First-principles data

| compound | system | theory | remark | E(+2/0) − EV, with EV of amorphous In₂O₃ [eV] |
|---|---|---|---|---|
| O vacancy with added H and F near the a-HfO₂/a-In₂O₃ interface | 0.6 Å into the amorphous In2O3 from interface 1 | HSE06 | one site in one model; one charge is only metastable; the glass itself may hold the carrier; its depth differs with its charge; this method missed its lab check | 2.97 |